charge-compensated Nb-doped polar orthorhombic Hf₀.₅Zr₀.₅O₂ (Pca2_1) with Nb on 12.5% and vacancies on 3.12% of the cation sites, no applied stress, one quasirandom Zr₁₄Hf₁₃Nb₄O₆₄ supercell, single-domain homogeneous reversal, Pbcm-mediated, O crossing from one side of the cation planes to the other | HSE06 on r2SCAN+rVV10 geometries (remark: not checked against measurements) | transition-state energy for polarization switching, relative to the initial polar state: 174.8 meV per formula unit
FeSi-type RuSi (P213), interstitial Mo | DD-RSH-CAM (remark: a lower state may be missing; a further charge may be stable; this method missed its lab check) | lower limit of the stable charge states: 0.00 e
second intermediate in Si–Ge bond cleavage of SiH(GeH₃)(OH)-GeH₃ (SiGe cluster model) by HF in water, 3 further explicit waters, etchant at 1 mol/L, associative path; at this point: with the bond broken and a new group on the center | B3LYP-D4/C-PCM | Si–Ge(leaving group) distance: 4.516 Å | new Si–F bond length: 1.644 Å | angle subtended at the central atom by the added group and the leaving group: 96 deg
amorphous In-Ga-Zn oxide (In:Ga:Zn = 2:1:1), O atom (bonded to 3 In at 2.09 to 2.22 Å), defect-free, quenched sample 5 | r2SCAN with semicore states (remark: such values missed their lab check; a learned potential made the glass) | C_Q(¹⁷O): 3.80 MHz
silanol-terminated SiO₂ (α-cristobalite, (101) face) with 4.9 single ≡Si–OH sites per nm², F atom (bonded to Hf; one of 4 alike) of intact adsorbed HfF4, adsorbed at an areal density of 0.61/nm² | r2SCAN+rVV10 | F–Hf bond length: 1.90 Å | height along the surface normal, measured from the adsorbate-free slab's topmost heavy atom: 2.7 Å
zinc blende Al0.83Sc0.17N with In on 8.33% of the cation sites, stress-free, one quasi-random Al36Sc8In4N48 cell | GGA-PBEsol (remark: not checked against measurements) | energy referenced to the wurtzite polymorph: 57.7 meV per formula unit
wurtzite Al₀.₇₅Sc₀.₂₅N alloyed with Y at 8.33% of the cation sites, (0001) layer biaxially strained by +3%, one quasi-random Al₃₂Sc₁₂Y₄N₄₈ structure, one polar domain | GGA-PBEsol (remark: not checked against measurements) | elastic stiffness constant C11: 256 GPa | elastic stiffness constant C12: 128 GPa | elastic stiffness constant C13: 126 GPa | elastic stiffness constant C33: 140 GPa | elastic stiffness constant C44: 111 GPa
H₂* cracking to 2 atomic H* on a HfN(100) slab with an Hf/N mixed termination | rev-vdW-DF2 (remark: this method missed its lab check; the program warned about an electronic state) | activation barrier relative to the adsorbed reactant: 0.58 eV | energy of the activated complex relative to the reactant in the gas phase: 0.42 eV